Simulation summary

1. (10-2)-oriented SrP7 surface (P2_1/c, no. 14), terminated by Sr over P: r²SCAN outer atoms move out from slab middle (Sr) -0.25 Å
2. Zr(HPO3)2 (P-3): HSE calculated layer band gap 6.73 eV
3. (001)-oriented YNiAl3 surface (Pnma, no. 62), terminated by Y over Al: r²SCAN surface energy 1.80 J/m²
4. ordered Ga0.25Al0.75N (Pmn2_1, no. 31), nitrogen-on-aluminum antisite, site 2a at 0 0.83 0.5: r²SCAN with HSE06 band edges transition level above valence band (+2/+1) 1.18 eV, transition level below conduction band (+2/+1) 3.79 eV, transition level above valence band (+1/0) 2.38 eV, transition level below conduction band (+1/0) 2.58 eV, transition level above valence band (0/-1) 2.63 eV, transition level below conduction band (0/-1) 2.34 eV
5. chalcopyrite lithium aluminum telluride, silicon incorporated on the aluminum sublattice: HSE transition level above valence band (+1/0) 1.97 eV, transition level below conduction band (+1/0) 1.11 eV, transition level above valence band (0/-1) 2.12 eV, transition level below conduction band (0/-1) 0.96 eV
6. molybdenum phosphide (MoP) (P-6m2, no. 187), (10-10) face, terminated by Mo over P: r²SCAN work function 4.26 eV
7. (10-1)-oriented SnRuTe surface (P2_1/c, no. 14), terminated by Sn over Te: r²SCAN outer atoms move out from slab middle (Sn) -0.25 Å
8. CaGaO(BO3) (Ccc2, no. 37), nitrogen incorporated on the oxygen sublattice, site 8d at 0.2 0.36 0.32: r²SCAN with HSE06 band edges unpaired electrons (charge +3) 0.00, unpaired electrons (charge +2) 1, unpaired electrons (charge +1) 0.00, unpaired electrons (charge 0) 1, unpaired electrons (charge -1) 0.00
9. Cu0.5Ag0.5CrSe2 (R3m, no. 160), disordered solid solution: r²SCAN volume 20.1 Å³ per atom
10. delafossite copper aluminum oxide (R-3m, no. 166), chlorine incorporated on the oxygen sublattice, in the growth that favours it most: r²SCAN with HSE06 band edges formation energy with Fermi level in mid gap 4.68 eV
11. ordered Mg0.5Cd0.5Te (P-4m2, no. 115), praseodymium incorporated on the cadmium sublattice: r²SCAN+rVV10 with HSE06 band edges (remark: further charges may be stable; 4f levels left out) transition level above valence band (+1/-1) 2.24 eV, transition level below conduction band (+1/-1) 0.13 eV
12. CaWO4 (P2/c), (11-1) surface, ending in O over O and O: r²SCAN surface energy 0.59 J/m²
13. (001)-oriented Ag2B2SeS3 surface (C2, no. 5), terminated by Ag over Se, from the bulk band edges: HSE ionization potential 5.34 eV
14. bixbyite indium oxide, tungsten incorporated on the indium sublattice complexed with zirconium incorporated on the indium sublattice: PBE0 binding energy (positive if they attract) (W_In(+3) + Zr_In(+1) → W_In–Zr_In(+4)) -0.90 eV
15. (100)-oriented IrV3O9 surface (C2/c, no. 15), terminated by half a layer of Ir over O: r²SCAN+U surface energy 0.90 J/m²
16. (100)-oriented SrLaAuTe2S surface (Cmcm, no. 63), terminated by SrLaAuTe2S over SrLaAuTe2S: r²SCAN+rVV10 calculated gap at face 0.93 eV